First-principles data

HSE06 predicts that the (100) surface of NbRh in Pmma (20.4 Å film) (remark: doubtful: it includes the strain energy of another functional's geometry) has a γ_surf of 2.2 J/m^2.
HSE06 gives the (100) surface plane of Hf₂RuSi₂ in P4/mbm (film thickness 9.4 Å) (remark: doubtful: it includes the strain energy of another functional's geometry) a γ_surf of 2.5 J/m^2.
r2SCAN+SOC predicts that the (100) surface plane of Ta₂WTiC₄ in I4̄m2 (film thickness 8.8 Å) (remark: doubtful: it includes the strain energy of another functional's geometry) has a γ_surf of 1.6 J/m^2.
WC gives the (010) surface plane of Rb₂Se₅ in C2/m (film thickness 21.2 Å) a γ_surf of 0.3 J/m^2.